Calculated properties

| Crystal | Space group | System | Theory | Result |
|---|---|---|---|---|
| sulvanite-type copper vanadium telluride | - | - | r2SCAN+rVV10 | mean atomic volume 25.0 Å³/atom |
| V3N2 | R-3c | - | r2SCAN meta-GGA | electric field gradient (EFG) Vzz at vanadium nuclei 2.86 ×10²¹ V/m²; EFG asymmetry parameter η at the V site 0.90; unsigned quadrupole coupling constant (QCC) of V 3.60 MHz; highest nuclear quadrupole resonance frequency of vanadium 0.704 MHz; electric field gradient (EFG) Vzz at nitrogen nuclei -0.02 ×10²¹ V/m² |
| Bi3Sr9N2 | P-3m1 | - | r2SCAN+rVV10 | number of 6s electrons per bismuth atom in filled states 1.9; occupied Bi 6s band center relative to the Fermi level -11.49 eV; number of 6p electrons per bismuth atom in filled states 4.8; occupied Bi 6p band center relative to the Fermi level -3.03 eV; number of 2p electrons per nitrogen atom in filled states 4.9; occupied N 2p band center relative to the Fermi level -2.98 eV |
| Sc6NiPd5 | Immm | - | r2SCAN meta-GGA | C_abs/V of a small sphere in water (400–700 nm) 29 μm²/μm³; C_abs/V of a small sphere in water (700–1350 nm) 7.3 μm²/μm³ |
| MoV | Imma | - | r2SCAN meta-GGA | density of states at the Fermi energy 0.67 per eV per atom |
| InCoSc2 | P4/mmm | - | r2SCAN meta-GGA | number of 3d electrons per scandium atom in filled states 1.9; occupied Sc 3d band center relative to the Fermi level -1.81 eV; number of 3d electrons per cobalt atom in filled states 7.8; occupied Co 3d band center relative to the Fermi level -2.24 eV; number of 5s electrons per indium atom in filled states 1.2; occupied In 5s band center relative to the Fermi level -5.96 eV |
| ZnNi9V2 | P4/mmm | - | r2SCAN meta-GGA | elastic shear modulus 110 GPa; elastic modulus 283 GPa; ν 0.29; density 8.85 g cm⁻³; bulk modulus B 224 GPa; elastic anisotropy index Aᵁ 0.68 |
| Zr3S4 | Cmmm | - | r2SCAN meta-GGA | first-neighbor distance r(Zr–S) 2.55 Å |
| AuInSn | F-43m | 119Sn Mössbauer spectrum | r2SCAN meta-GGA | tin isomer shift referenced to SnO2 or CaSnO3 2.41 mm/s; nuclear quadrupole splitting of Sn 0.00 mm/s |
| Ga4CuNi5 | P4/mmm | - | r2SCAN meta-GGA | mean atomic volume 11.7 Å³/atom |
| ReThB4 | Cmmm | - | r2SCAN meta-GGA | elastic shear modulus 196 GPa; elastic modulus 465 GPa; ν 0.18; density 11.5 g cm⁻³; bulk modulus B 245 GPa; elastic anisotropy index Aᵁ 0.06 |
| Sn2CaGe | P4/mmm | - | r2SCAN meta-GGA | width of the hyperbolic region 0.00 eV; interband ε2 averaged over 800–2500 nm 90 |